{"compound": "Hf single atom on free-standing 1L h-BN with a four-atom vacancy cluster (one N plus three neighbours) whose 6 rim atoms are substituted by O", "system": "in its adsorbed configuration", "method": "r²SCAN+rVV10", "Bader charge on the Hf atom [e]": 1.10, "Hirshfeld magnetic moment of Hf [μ_B]": 0.01, "total spin moment of the cell [μ_B]": 0.0, "r_min(Hf–O) [angstrom]": 2.14, "r_min(Hf–B) [angstrom]": 2.22}